Formula	System	Theory	Remark	Result
MoO2Br2 on the (110) surface of molybdenum precovered with 10.7 hydrogen atoms per nm²	1.12 nm² cell	rev-vdW-DF2	it may split as it lands	nearest-neighbor distance from adsorbate Mo to surface Mo 2.49 Å; shortest adsorbate-to-substrate Br–Mo bond distance 2.69 Å; shortest adsorbate-to-substrate O–Mo bond distance 2.06 Å; largest Mo-Br bond length inside the adsorbate 2.81 Å; largest Mo-O bond length inside the adsorbate 2.12 Å
Mo(NH)F2(ads) on β-Mo2N(001) (Mo/N-term.)	-	rev-vdW-DF2	-	nearest-neighbor distance from adsorbate Mo to surface Mo 2.71 Å; shortest adsorbate-to-substrate F–Mo bond distance 2.07 Å; shortest adsorbate-to-substrate N–Mo bond distance 2.02 Å; largest Mo-F bond length inside the adsorbate 2.09 Å; d_Mo–N of the adsorbed species 1.86 Å; d_N–H of the adsorbed species 1.02 Å